## α-cristobalite SiO2(101) with a single-silanol density of 4.9 nm⁻², band of the O-H stretch of OH bonded to Al (2 modes per cell) at the reacting site before the step Al-O-H* + Hf(NMe2)4 → Al-O-Hf(NMe2)3* + HNMe2 (earlier: AlMe3 monomer binds at O-H and loses Me as CH4, then H2O replaces the grafted group's Me with OH, releasing CH4 (twice)), slab model with a cell area of 1.6 nm²
r2SCAN+rVV10 results
remark: such values missed their lab check in r2SCAN+rVV10
ν̃_harm of the band's lowest-wavenumber component: 3880 cm^-1
harmonic wave number of the uppermost mode in the band: 3895 cm^-1

## bare monoclinic HfO2(-111), band of the antisymmetric Si-C stretch of CH3 bonded to Si (mixed with the rock of CH3 bonded to Si; 2 modes per cell) at the reacting site after the step SiMe3(NMe2) → SiMe3* + NMe2*, 1.3 nm² cell
r2SCAN+rVV10 results
remark: such values missed their lab check in r2SCAN+rVV10; the product may have lower forms
ν̃_harm of the band's lowest-wavenumber component: 680 cm^-1
harmonic wave number of the uppermost mode in the band: 689 cm^-1